At the PET-OMat-S (machine-learned potential) level, In$_{2}$SnS [No. 122] shows a lowest zone-centre optic mode frequency (negative when imaginary) of 33.31 cm⁻¹. According to PBEsol, BaIrGaO$_{6}$ [No. 149] has a lowest zone-centre optic mode frequency (negative when imaginary) of 81.01 cm⁻¹. According to PBEsol, TiTaMn [No. 107] has a lowest zone-centre optic mode frequency (negative when imaginary) of 183.5 cm⁻¹. According to MACE-MPA-0 (machine-learned potential), Nb10Mo [C2/m] has a lowest zone-centre optic mode frequency (negative when imaginary) of 119.5 cm⁻¹. According to PBEsol, MgNi$_{4}$Ga$_{3}$ [No. 166] has a lowest zone-centre optic mode frequency (negative when imaginary) of 72.27 cm⁻¹. At the PBEsol level, Cr$_{2}$ZnC [No. 166] shows a lowest zone-centre optic mode frequency (negative when imaginary) of 125.5 cm⁻¹. At the MACE-MPA-0 (machine-learned potential) level, FeAl$_{6}$Si$_{2}$ [No. 189] shows a lowest zone-centre optic mode frequency (negative when imaginary) of 130.7 cm⁻¹. According to PBEsol, AlGeO$_{3}$ [No. 162] has a lowest zone-centre optic mode frequency (negative when imaginary) of 191.8 cm⁻¹.